Tl₃ThBr₇ (Cm), Th 4f7/2 core level | hybrid DFT (HSE06) | core-level binding energy referenced to the VBM: 330.44 eV
Al₆Ge₅ (R3̄c), Al 2p3/2 core level | hybrid DFT (HSE06) | core-level binding energy referenced to the VBM: 73.02 eV
cubic ZrV₂O₇ (Pa3̄), Zr 3d5/2 core level | hybrid DFT (HSE06) | core-level binding energy referenced to the VBM: 177.88 eV
GeSe₂ (Fdd2), Ge 3d core level, reference: germanium, in space group 227 | DFT (r2SCAN) | core-level binding energy referenced to the VBM: 29.74 eV | XPS binding energy shift: 0.38 eV | initial-state contribution to the core-level shift: 0.02 eV | final-state contribution to the CLS: 0.36 eV